DFT (PBEsol) run on Rh₆TiV (P4/mmm) finished: elastic stiffness c33 = 427.0 GPa, elastic stiffness c44 = 210.2 GPa, νH = 0.250, longitudinal acoustic velocity (polycrystalline average) = 6.683 km s⁻¹, polycrystalline transverse sound velocity = 3.857 km s⁻¹, elastic Debye temperature θD = 535.8 K
DFT (PBEsol) run on Fe₅W (P-62m) finished: elastic stiffness c33 = 617.3 GPa, elastic stiffness c44 = 165.8 GPa, νH = 0.279, longitudinal acoustic velocity (polycrystalline average) = 6.743 km s⁻¹, polycrystalline transverse sound velocity = 3.736 km s⁻¹, elastic Debye temperature θD = 559.9 K
HSE12s run on In₃CuN₂S₂ (P-4m2) finished: elastic stiffness c33 = 123.4 GPa, elastic stiffness c44 = 48.72 GPa, νH = 0.329, longitudinal acoustic velocity (polycrystalline average) = 5.167 km s⁻¹, polycrystalline transverse sound velocity = 2.608 km s⁻¹, elastic Debye temperature θD = 331.4 K
DFT (PBEsol) run on TaNb₂HfN₄ (P3m1) finished: elastic stiffness c33 = 649.5 GPa, elastic stiffness c44 = 181.8 GPa, νH = 0.245, longitudinal acoustic velocity (polycrystalline average) = 7.147 km s⁻¹, polycrystalline transverse sound velocity = 4.156 km s⁻¹, elastic Debye temperature θD = 623.9 K
HSE06 hybrid DFT run on TiYB₄ (P6/mmm) finished: elastic stiffness c33 = 435.0 GPa, elastic stiffness c44 = 220.6 GPa, νH = 0.108, longitudinal acoustic velocity (polycrystalline average) = 10.21 km s⁻¹, polycrystalline transverse sound velocity = 6.771 km s⁻¹, elastic Debye temperature θD = 1022 K
HSE06 hybrid DFT run on AgYO (P4/nmm) finished: elastic stiffness c33 = 104.2 GPa, elastic stiffness c44 = 13.49 GPa, νH = 0.320, longitudinal acoustic velocity (polycrystalline average) = 4.175 km s⁻¹, polycrystalline transverse sound velocity = 2.150 km s⁻¹, elastic Debye temperature θD = 270.2 K
DFT (PBEsol) run on ordered PbS₀.₈Se₀.₂ (I4/mmm) finished: elastic stiffness c33 = 146.0 GPa, elastic stiffness c44 = 19.12 GPa, νH = 0.267, longitudinal acoustic velocity (polycrystalline average) = 3.594 km s⁻¹, polycrystalline transverse sound velocity = 2.026 km s⁻¹, elastic Debye temperature θD = 225.8 K
DFT (PBEsol) run on Pt₃LuB (P4mm) finished: elastic stiffness c33 = 262.5 GPa, elastic stiffness c44 = 38.29 GPa, ħω_p (directional average) = 4.458 eV, ab-plane unscreened plasma frequency = 4.359 eV, c-axis Drude plasma frequency = 4.651 eV, orientationally averaged ρλ figure of merit = 21.08 10⁻¹⁶ Ω m²
DFT (PBEsol) run on MgRb₂GeO₄ (I-4) finished: elastic stiffness c33 = 57.58 GPa, elastic stiffness c44 = 28.30 GPa, maximum zone-centre vibrational frequency of the computational cell = 776.8 cm⁻¹, νH = 0.318, longitudinal acoustic velocity (polycrystalline average) = 4.655 km s⁻¹, polycrystalline transverse sound velocity = 2.405 km s⁻¹
DFT (PBEsol) run on Zn₂PtHf₃ (P-3m1) finished: elastic stiffness c33 = 219.1 GPa, elastic stiffness c44 = 18.49 GPa, ħω_p (directional average) = 3.476 eV, ab-plane unscreened plasma frequency = 3.458 eV, c-axis Drude plasma frequency = 3.512 eV, orientationally averaged ρλ figure of merit = 12.93 10⁻¹⁶ Ω m²
DFT (PBEsol) run on In₃P₂As (P-4m2) finished: elastic stiffness c33 = 89.03 GPa, elastic stiffness c44 = 40.01 GPa, νH = 0.293, Vickers hardness (empirical model) = 4.570 GPa, longitudinal acoustic velocity (polycrystalline average) = 4.516 km s⁻¹, polycrystalline transverse sound velocity = 2.444 km s⁻¹